Computed values

Task: estimate the r2SCAN+rVV10 result for a C atom (in C9H24HfN3O3; bonded to 3 H and N; one of 3 alike) of the adsorbed product of the step O-Hf(NEtMe)3* + O3 → O-Hf(NEtMe)2(NMeCHMe-OOOH)* (earlier: Hf(NEtMe)4 binds at O-H and loses NEtMe as HNEtMe) on OH-terminated m-HfO2(-111) (terminal OH: 2.3 nm⁻², bridging OH: 2.3 nm⁻²) (adsorption density 0.76 nm⁻²) (remark: the product may have lower forms).
Answer: length of the shortest carbon–hydrogen bond 1.09 angstrom, longest C–H bond 1.10 angstrom, r(C-N) 1.45 angstrom and height above the topmost non-hydrogen atom of the adsorbate-free surface 4.0 angstrom